First-principles data

Task: estimate the r2SCAN ΔSCF on r2SCAN+rVV10 geometries result for a Mn atom (in CHMnO2; bonded to O, and to 3 O of the surface) of the adsorbed product of the step O-Mn(EtCp)* + HCOOH → O-Mn(O2CH)* + EtCpH (earlier: Mn(EtCp)2 binds at O-H and loses EtCp as EtCpH) on α-cristobalite SiO₂(101) slab with single (Q3) silanols at a coverage of 4.9 nm⁻² (coverage 0.61 per nm²) (remark: not checked against measurements; the product may have lower forms; about the mean of a spin-split line; less sure for a transition metal in a compound).
Answer: initial-state part of the Mn 2p3/2 shift (relative to Mn bonded to 8 C in gaseous Mn(MeCp)(CO)3) -0.61 eV